{"formula": "ScCuAsCl", "sg": "R3m", "case": "freestanding sheet, 1 layer", "xc": "PBE+D3(BJ)", "remark": "doubtful", "vacuum work function [eV]": 3.70}